According to r2SCAN+rVV10//rev-vdW-DF2, hfac* + H$_2$O* → Hhfac* + OH* on Ir(100) (Hhfac: hexafluoroacetylacetone (enol), hfac: hexafluoroacetylacetonate) (remark: the same calculation in rev-vdW-DF2 missed its lab check; a lower minimum lies just before the saddle) has a ΔE‡ from the separately adsorbed reactants of 0.15 eV. According to r2SCAN+rVV10//rev-vdW-DF2, *CH$_2$CHCO + *O → *CHCHCO + *OH on Ni(111) (remark: the same calculation in rev-vdW-DF2 missed its lab check) has a ΔE‡ from the separately adsorbed reactants of 1.20 eV. According to rev-vdW-DF2, the reaction Co(tmeda)Cl2* + BH2* → Co(tmeda)Cl* + BH2Cl* on Co(0001) (tmeda: tetramethylethylenediamine) (remark: this method missed its lab check; a bond is so stretched that an adsorbate may be little more than its pieces; the barrier may be far too high, as the path may not begin at the reactant's lowest pose; the path's real top is probably higher; only an estimate, as no saddle converged; further bonds break past the saddle) has a ΔE‡ from the separately adsorbed reactants of 1.59 eV. At the optB88-vdW//rev-vdW-DF2 level, the elementary reaction ZrBr$_4$(ads) + AlI$_3$(ads) → AlBrI$_3$(ads) + ZrBr$_3$(ads) on the Al-terminated (110) surface of ZrAl$_3$ (D0_23) (remark: the same calculation in rev-vdW-DF2 missed its lab check; further bonds break past the saddle) shows a ΔE‡ from the separately adsorbed reactants of 1.41 eV. According to optB88-vdW//rev-vdW-DF2, MoBr$_4$_ads + H_ads → MoBr$_3$_ads + HBr_ads on mixed Mo/Si-terminated tetragonal MoSi$_2$(110) (remark: the same calculation in rev-vdW-DF2 missed its lab check; the saddle is only one stage's, and another may be higher; DFT didn't follow the whole path; the saddle is mainly another motion than the bond's breaking) has a ΔE‡ from the separately adsorbed reactants of 2.01 eV. According to RPBE//rev-vdW-DF2, the reaction Ti(N(CH3)2)2Cl2* + SiH3* → Ti(N(CH3)2)2Cl* + SiH3Cl* on Si/Ti-terminated C54-TiSi2(131) (axes a < b < c) has a ΔE‡ from the separately adsorbed reactants of 1.07 eV. According to rev-vdW-DF2, the reaction Mo(CH3)Cl4* + H* → MoCl4* + CH4* on Mo(111) (remark: this method missed its lab check; the path may rise further; a lower minimum lies just before the saddle; only an estimate, as no saddle converged; further bonds break past the saddle; the top lies below the separated reactants or products) has a ΔE‡ from the separately adsorbed reactants of 0.17 eV. At the optB88-vdW//rev-vdW-DF2 level, the reaction Ru(hfac)2(CO)2* + O* → Ru(hfac)2(CO)* + CO2* on Ru(0001) (hfac: hexafluoroacetylacetonate) (remark: the same calculation in rev-vdW-DF2 missed its lab check; a lower path, on which other bonds change too, may exist) shows a ΔE‡ from the separately adsorbed reactants of 1.98 eV. At the r2SCAN+rVV10//rev-vdW-DF2 level, the reaction Rh(C2H4)2(acac)* + O* → Rh(C2H4)2* + CH3C(O)2CHC(CH3)O* on Rh(211) precovered with 7.9 O per nm² (1.78 nm² cell, acac: acetylacetonate) (remark: the same calculation in rev-vdW-DF2 missed its lab check on clean surfaces' barriers; the surface itself rearranges; the layer rearranges into a higher form than its reference, and a lower one may exist; the barrier may be too high, as the path starts above the reactants' lowest state; only an estimate, as no saddle converged; the slab's lower magnetic state isn't used) shows a ΔE‡ from the separately adsorbed reactants of 2.67 eV. According to r2SCAN+rVV10//rev-vdW-DF2, the reaction WO2Cl2* + Si* → WO2Cl* + SiCl* on Si-terminated tetragonal WSi2(112) precovered with 14.5 Si per nm² (1.24 nm² cell) (remark: the same calculation in rev-vdW-DF2 missed its lab check on clean surfaces' barriers; the surface itself rearranges; the search may have missed a lower arrangement of the layer; only an estimate, as no saddle converged) has a ΔE‡ from the separately adsorbed reactants of 0.62 eV and a change in apparent activation energy relative to the clean surface, both measured from the gas phase of 0.58 eV. At the r2SCAN+rVV10//rev-vdW-DF2 level, the elementary step Ni(CH$_3$)Cl(ads) + H(ads) → NiCl(ads) + CH$_4$(ads) on the Al-terminated (10$\bar{1}$1) surface of Ni$_2$Al$_3$ (remark: the same calculation in rev-vdW-DF2 missed its lab check; the saddle is only one stage's, and another may be higher; DFT didn't follow the whole path) shows a ΔE‡ from the separately adsorbed reactants of 1.22 eV. According to rev-vdW-DF2, the reaction HfCpCl3* + SiCl3* → HfCpCl2* + SiCl4* on Si-terminated HfSi(210) (axes b < c < a) (remark: this method missed its lab check; the top lies below the separated reactants or products) has a ΔE‡ from the separately adsorbed reactants of 1.38 eV.